Computed values

HfO$_8$Si$_3$ (P2/m), at the lattice parameters of GeSi$_3$O$_8$ by PBEsol -> mean electron effective mass 0.82 electron masses
ordered Ba$_{0.5}$Ca$_{0.5}$TiO$_3$ (I4mm) by PBE (remark: doubtful) -> mean electron effective mass 0.77 electron masses
ordered Al$_{0.5}$Ga$_{1.5}$O$_3$ (R3), (0001) plane strained biaxially by +3% by PBE -> mean electron effective mass 0.23 electron masses
Cd$_4$Mg$_2$Se$_7$Zn (R3m), uniaxial strain ∥ [0001]: +3%, transverse dimensions constant by PBEsol -> mean electron effective mass 0.09 electron masses
SrSc2TiO6 (R32) by PBEsol -> mean electron effective mass 1.07 electron masses
Ga$_2$InO$_6$Y (Cm), under uniaxial strain of +1.2% in the [100] direction by PBE -> mean electron effective mass 0.27 electron masses
Cs$_2$GeO$_4$Pb (C2) by PBEsol -> mean electron effective mass 1.24 electron masses
ordered GaSe$_{0.5}$S$_{0.5}$ (P3m1), (0001) plane strained biaxially by -4.5% by PBE+D3(BJ) -> mean electron effective mass 0.48 electron masses